DFT results

Compound, Symmetry, Case, Functional, Average isomer shift relative to CaSnO₃ or SnO₂ [mm/s]
Ta₁₂Sn₃Sb, Pmmm, Sn-119 Mossbauer data, r²SCAN, 1.25
Pd₂PtSn₂, Cmc2₁, Sn-119 Mossbauer data, r²SCAN, 1.65
Ca₂Rh₄InSn₃, P4̄m2, Sn-119 Mossbauer data, r²SCAN, 1.69
Mn₂NiSn₃, Cmmm, Sn-119 Mossbauer data, r²SCAN, 1.95
Pd15AlSn4, P4/mmm, 119Sn Mössbauer spectrum, r²SCAN, 1.70
Sn₂OF₅, C2/m, Sn-119 Mossbauer data, r²SCAN, 1.09
CaCuSn3, Cmmm, 119Sn Mössbauer spectrum, r²SCAN, 2.04
IrPd₃Sn₄, Pm, Sn-119 Mossbauer data, r²SCAN, 1.81
La₃GaSn₆, Cmmm, Sn-119 Mossbauer data, r²SCAN, 2.27
Ru₃Sn₂S₂, R3̄m, Sn-119 Mossbauer data, r²SCAN, 1.91
CaLa₂PdPt₂Sn₃, Amm2, Sn-119 Mossbauer data, r²SCAN, 1.85
MgMn₆Sn₆, P6/mmm, Sn-119 Mossbauer data, r²SCAN, 1.96
Ba₂Sr₂Sn₁₅, R3̄m, Sn-119 Mossbauer data, r²SCAN, 2.59
Sr₂Au₄Sn₃Ge, P4̄m2, Sn-119 Mossbauer data, r²SCAN, 1.93
AlSn₄Sb₅, R3m, Sn-119 Mossbauer data, r2SCAN+rVV10, 2.42
Ba₂Pt₂InSn₃, Cm, Sn-119 Mossbauer data, r²SCAN, 2.01
Sr6SnSi2, Immm, 119Sn Mössbauer spectrum, r²SCAN, 1.98
Sr2Cu3GaSn4, P-4m2, 119Sn Mössbauer spectrum, r²SCAN, 1.93
Ag₂Sn₃I₈, C2/m, Sn-119 Mossbauer data, r2SCAN+rVV10, 4.06
Zr₂Pt₂SnGe, Pm, Sn-119 Mossbauer data, r²SCAN, 1.49
Ce₃Cu₄Sn₄, Immm, Sn-119 Mossbauer data, r²SCAN, 1.77
Rh3PdSn4, Pm, 119Sn Mössbauer spectrum, r²SCAN, 1.78
SrCaSn6, P4/mmm, 119Sn Mössbauer spectrum, r²SCAN, 2.60
La2MgPt3Sn4, P-4m2, 119Sn Mössbauer spectrum, r²SCAN, 1.64